DFT results

CHCHCHCO(a) → CCHCHCO(a) + H(a) on the Ru(0001) facet / harmonic transition-state theory on rev-vdW-DF2 (remark: this method missed its lab check on barriers) / log10 of the forward rate coefficient in s⁻¹ at 200 °C: 11.4 / log10 of the forward rate coefficient in s⁻¹ at 300 °C: 11.7 / log10 of the forward rate coefficient in s⁻¹ at 400 °C: 12.0 / common logarithm of the rate constant of the back reaction in s⁻¹ per site, at 300 °C and unit coverages: 7.8